First-principles data

| crystal | symmetry | case | method | remark | workfunction [eV] |
|---|---|---|---|---|---|
| Nb5S2 | I4/mmm | (110) surface, 7.1 Å film | r2SCAN+rVV10 | - | 4.1 |
| La2AlSi | Amm2 | (010) face, 11.2 Å film | HISS+SOC | - | 3.2 |
| Ti4Fe | I4/m | (101) face, 11.0 Å film | MS-PBEl | - | 3.1 |
| Sc3HfC2Sb2 | P3m1 | (11-20) surface, 6.7 Å film | PBEsol | - | 3.5 |
| MnAsSe | - | film with its surfaces parallel to the (001) planes, about 8 Å thick (on the ordered crystal's own axes) | HSE06 | doubtful | 4.6 |
| Pt4NiCu5 | - | film with its surfaces parallel to the (100) planes, about 13 Å thick (on the ordered crystal's own axes), with Co for the outermost Cu | PBEsol | - | 4.9 |
| IrRh2NiAl4 | R-3m | (10-10) surface, 3.6 Å film | PBEsol | - | 4.5 |
| PtPd3Ag2 | - | film with its surfaces parallel to the (001) planes, about 8 Å thick (on the ordered crystal's own axes), with Au for the outermost Ag | r2SCAN | - | 5.2 |
| CaLaZnIn | - | film with its surfaces parallel to the (110) planes, about 8 Å thick, with Eu for the outermost Ca | r2SCAN | - | 3.3 |
| SrLaCo | Cmcm | (001) face, 5.9 Å film | r2SCAN+SOC | - | 2.4 |
| Hf6AuAs2 | P-62m | (10-10) face, 6.4 Å film | r2SCAN | - | 4.0 |
| V4C2PS | P-6m2 | (11-20) face, 6.1 Å film | HSE06 | - | 5.1 |
| UIr3 | Pm-3m | (111) face, 4.6 Å film | MVS | - | 3.8 |
| TiMo6 | Fmmm | (010) face, 11.1 Å film | LDA | - | 5.0 |
| Co2Pt3Ni4 | C2/m | (100) face, 10.4 Å film | r2SCAN | - | 4.6 |
| TiMo4 | R-3m | (0001) face, 18.1 Å film | r2SCAN | - | 4.0 |
| La4Cu2O | I4/mmm | (100) surface, 4.9 Å film | r2SCAN+rVV10 | - | 2.6 |
| V3CrMn | Cmcm | (001) face, 4.0 Å film | r2SCAN+rVV10 | - | 4.8 |
| YNi2Ge | P63/mmc | (10-10) surface, 3.5 Å film | r2SCAN | - | 3.3 |
| Sc3RhAu2 | P4/mmm | (110) face, 9.3 Å film | r2SCAN+SOC | - | 3.7 |
| Mg6La2Ge3 | - | film with its surfaces parallel to the (10-10) planes, about 7 Å thick (on the ordered crystal's own axes) | v2-sregTM | - | 3.8 |
| La5AgZn4 | - | film with its surfaces parallel to the (110) planes, about 8 Å thick, with Au for the outermost Ag | PBEsol | - | 3.2 |
| TiPd4 | I4/m | (110) face, 4.4 Å film | vdW-DF-cx | - | 4.7 |
| HfZr4Zn5 | P4/mmm | (110) face, 7.0 Å film | HSE06 | - | 4.2 |
| Ta4Ru | I4/m | (110) surface, 5.1 Å film | HSE06 | - | 4.2 |
| PuNiC2 | Amm2 | (010) surface, 4.5 Å film | r2SCAN | - | 3.6 |
| Sr4Mg3Ag | P4/mmm | (110) face, 8.6 Å film | HSE06 | - | 2.7 |
| La4YSn3 | I4/mcm | (101) face, 13.9 Å film | HISS | - | 3.1 |
| Nb2CoAl3 | P63/mmc | (10-10) face, 13.3 Å film | r2SCAN-L | - | 3.9 |
| Au2Al | Fm-3m | (110) face, 8.5 Å film | r2SCAN+SOC | doubtful | 4.7 |
| ZnNbF6 | P312 | (11-20) face, 7.5 Å film | PBEsol | - | 4.9 |
| BaMnCoP2 | - | (100) film, about 8 Å thick, with Ni for the outermost Mn | PBEsol | - | 3.8 |